Simulation summary

| Compound | Symmetry | Method | Electron λ_mfp(300 K) [nm] |
|---|---|---|---|
| AsBi2SeTh2 | P4mm | phonons alone in PBEsol, at 300 K | 20.7 |